Calculations on Rb2PbNiCl6 (space group Fm-3m) with r2SCAN+U+rVV10 yield an electron density of states mass of 9.4 m_e, an effective density of conduction states at 300 K of 7.2e+20 per cm³, a distance to the next conduction band of its spin of 0.00 eV, a hole mass of 0.84 m_e, a hole density of states mass of 1.7 m_e and an effective density of valence states at 300 K of 5.5e+19 per cm³.

Calculations on SrYCuSe2S (space group Cmcm) with DFT (r2SCAN) yield a mean electron mass of 0.57 electron masses.

With DFT (r2SCAN), we obtain for Nb14S5 (space group Pnma) an elastic constant (C11) of 307 GPa, an elastic constant (C12) of 130 GPa, an elastic constant (C13) of 148 GPa, an elastic constant (C22) of 324 GPa, an elastic constant (C23) of 137 GPa and an elastic constant (C33) of 303 GPa.

Calculations on NaPaOS2 (space group Cmcm) with hybrid DFT (HSE06) yield a calculated least direct gap of 1.94 eV, a calculated band gap with spin-orbit coupling of 1.89 eV and a calculated least direct gap with spin-orbit coupling of 1.89 eV.

Calculations on MgAg4Bi (space group F-43m) with DFT (r2SCAN) yield an electrons per atom (filled shells, Ag 4d) of 9.9, a band centre from the Fermi level (filled shells, Ag 4d) of -4.85 eV, an electrons per atom (filled shells, Bi 6s) of 2.0, a band centre from the Fermi level (filled shells, Bi 6s) of -10.95 eV, an electrons per atom (filled shells, Bi 6p) of 3.9 and a band centre from the Fermi level (filled shells, Bi 6p) of -3.00 eV.

Calculations on Nb2NiZn3 (space group P6_3/mmc) with DFT (r2SCAN) yield a resistivity times mean free path along worst axis of 16.9 ×10⁻¹⁶ Ω m² and a spin polarisation of current of 30 %.

Calculations on CaAl2(CO3)2(OH)4·4H2O (space group P-1) with r2SCAN+rVV10 yield a mean electron mass of 0.70 electron masses.

With DFT (r2SCAN), we obtain for CrThN2 (space group P4/mmm) a volume of 13.2 Å³ per atom.